formula, symmetry, functional, remark, E_f [eV atom⁻¹]
MoPt₃, "P6₃/mmc, No. 194", rSCAN, doubtful: it includes the strain energy of another functional's geometry, -0.25